Simulation summary

a-InGaZnO₄ (low density, 4.75 g/cc), O atom (bonded to 1 In and 2 Ga; 2.76 Å from the defect) at an O vacancy holding one H (charge -1; as H on metal; the missing O was bonded to 2 In and 1 Ga; nearest metals Ga at 1.6 Å, In at 2.3 Å, Ga at 3.3 Å, In at 3.6 Å and In at 3.7 Å); HSE06 on r2SCAN geometries (remark: such values missed their lab check; a learned potential made the glass; metals trap two of the electrons, and in HSE06 such forms are almost never as stable as charge +1); quadrupole coupling C_Q of ¹⁷O 5.62 MHz